{"compound": "Al1 As1 In3 Sb3", "space_group": "Amm2, no. 38", "method": "r²SCAN", "lattice constant a [Å]": 4.487, "lattice constant b [Å]": 8.979, "lattice constant c [Å]": 12.70, "density [g/cm³]": 5.268, "mean distance to the nearest neighbour [Å]": 2.666}
{"compound": "Co1 Mn1", "space_group": "Pmma, no. 51", "system": "at p = 2 GPa", "method": "HSE", "calculated band gap [eV]": 0.00}
{"compound": "TiTaMg2", "space_group": "P4/mmm", "method": "r2SCAN+rVV10", "net moment [μB per atom]": 0.27}
{"compound": "Sr2Mn2OSe2F2", "space_group": "I4/mmm", "method": "LDA", "net moment [μB per atom]": 0.00}
{"compound": "Al1 Ir1 Li1 Ta1", "space_group": "F-43m, no. 216", "system": "(001) plane strained biaxially by +3%", "method": "r²SCAN", "lowest optical phonon at the zone centre (negative if imaginary) [cm⁻¹]": 153.8, "mean electronic relative permittivity": 19.07, "long-wavelength refractive index (mean over directions)": 4.367}
{"compound": "K2NaIrF6", "space_group": "Fm-3m", "method": "HSE", "calculated band gap [eV]": 4.58}
{"compound": "Ge3 O6 Sn1", "space_group": "R3, no. 146", "system": "at p = 0.5 GPa", "method": "rVV10", "remark": "without LO-TO splitting", "top optical phonon [cm⁻¹]": 604}
{"compound": "V1 W1", "space_group": "Fd-3m, no. 227", "method": "LDA", "remark": "doubtful", "mean Fermi velocity [10⁵ m/s]": 5.557}